δ-TiH₂(111) slab (space group Fm3̄m, cubic), 10.1 Å thin film | DFT-LDA | vacuum work function: 4.5 eV